{"compound": "tetragonal CaLa3Mg5", "space_group": "P4/nmm", "method": "DFT (r2SCAN)", "remark": "the magnetic order is undecided", "net magnetic moment [μB/atom]": 0.01}